Computed values

At the GGA-PBEsol level, orthorhombic As1 Ga1 In1 Sb1 [Pmm2] (under biaxial strain of +1.6% in the (100) plane) shows a unit-cell parameter a of 4.244 Å, a b of 4.396 Å, a lattice constant c of 6.223 Å, a crystal density of 5.452 g/cm^3, a ⟨d_NN⟩ of 2.600 Å and a shortest center-to-vertex distance in the Sb coordination polyhedron of 2.666 Å.
At the GGA-PBEsol level, orthorhombic Mg3 O4 Zn1 [Cmmm] (under biaxial strain of +1.2% in the (001) plane) shows a unit-cell parameter a of 6.042 Å, a b of 8.552 Å, a lattice constant c of 2.974 Å, a crystal density of 4.372 g/cm^3, a ⟨d_NN⟩ of 2.112 Å and a shortest center-to-vertex distance in the Mg coordination polyhedron of 2.100 Å.